Computed values

Crystal  Symmetry  Case  expt.  Method  Remark  Surface energy per unit area [J m-2]
ordered Cd<sub>0.2</sub>Zn<sub>0.8</sub>S(11-20) slab  R3m, rhombohedral  5.8 Å thick layer  -  GGA-PBEsol  -  0.5
Sr<sub>2</sub>Ge(010) slab  Pnma, orthorhombic  10.2 Å thick layer  -  GGA-PBEsol  -  0.6
2H-Ag(0001) slab  -  4.8 Å thick layer  Ag (Fm-3m): mean surface energy = 1.14 J/m² (crystal-vapor)  LDA  doubtful: it includes the strain energy of another functional's geometry  1.2
delta′-Ti<sub>2</sub>N(001) slab  I4<sub>1</sub>/amd, tetragonal  4.4 Å thick layer  -  LDA  -  2.2
baddeleyite (ZrO<sub>2</sub>)  -  (001) face, 10.4 Å thick layer  ZrO2 (monoclinic, P21/c): mean surface energy = 3.4 J/m² (surface enthalpy, anhydrous surface, averaged over facets, calorimetry on nanoparticles)  r²SCAN  doubtful: it includes the strain energy of another functional's geometry  1.5
ferroelectric orthorhombic HfO<sub>2</sub>(100) slab  -  7.8 Å thick layer  -  GGA-PBEsol  -  1.5
TiTaC<sub>2</sub>(110) slab  P4/mmm, tetragonal  6.6 Å thick layer  -  PET-OMat-S (machine-learned potential)  -  1.5
YTaO<sub>4</sub>(001) slab  P2<sub>1</sub>, monoclinic  10.6 Å thick layer  -  MACE-MPA-0+D3(BJ) (machine-learned potential)  -  2.1
L12 Ni<sub>3</sub>Pt(111) slab  Pm-3m, cubic  6.3 Å thick layer  -  GGA-PBE  -  1.8
SnBi(001) slab  Cmce, orthorhombic  13.0 Å thick layer  -  r²SCAN  doubtful: it includes the strain energy of another functional's geometry  0.3
Nb<sub>3</sub>V<sub>2</sub>N<sub>5</sub>(010) slab  Amm2, orthorhombic  21.4 Å thick layer  -  PET-OMAD-S (machine-learned potential)  -  3.0
CuO(101) slab  P4<sub>2</sub>/mmc, tetragonal  10.3 Å thick layer  -  LDA  doubtful: it includes the strain energy of another functional's geometry  0.9
211 MAX phase Nb<sub>2</sub>AlC(10-10) slab  -  10.8 Å thick layer  -  GGA-PBE  -  2.8
ordered ZnS<sub>0.2</sub>Se<sub>0.8</sub>(100) slab  I-4m2, tetragonal  4.0 Å thick layer  -  PET-MAD-S 1.6 (machine-learned potential)  -  0.4
GaIn<sub>2</sub>PAs<sub>2</sub>(100) slab  I-4m2, tetragonal  4.2 Å thick layer  -  GGA-PBE  -  0.4
ordered GaP<sub>0.4</sub>As<sub>0.6</sub>(010) slab  Cm, monoclinic  7.9 Å thick layer  -  PBEsol+D3  doubtful: it includes the strain energy of another functional's geometry  0.9
2H-ScCuO<sub>2</sub>(11-20) slab  P6<sub>3</sub>/mmc, hexagonal  8.0 Å thick layer  -  GGA-PBEsol  -  1.1
CoAl  P-6m2  (11-20) surface, 6.8 Å film  -  LDA  doubtful: it includes the strain energy of another functional's geometry  2.5
anti-NiAs-type NbN(10-10) slab  -  5.1 Å thick layer  -  GGA-PBEsol  -  2.5
beta-Sn<sub>3</sub>N<sub>4</sub>(0001) slab  P6<sub>3</sub>/m, hexagonal  5.2 Å thick layer  -  PBE+D3  doubtful: it includes the strain energy of another functional's geometry  1.7
MgSiP<sub>2</sub>(010) slab  Pna2<sub>1</sub>, orthorhombic  12.1 Å thick layer  -  GGA-PBE  -  0.7
Pt<sub>3</sub>Pd<sub>2</sub>(100) slab  C2/m, monoclinic  12.0 Å thick layer  -  EAM (force field)  -  2.1
Pt2GeSi  Pmn21  (100) surface, 5.4 Å film  -  SevenNet-l3i5 (machine-learned potential)  -  1.1
HfWO<sub>4</sub>(100) slab  P-1, triclinic  5.0 Å thick layer  -  PET-OMAD-S (machine-learned potential)  -  1.9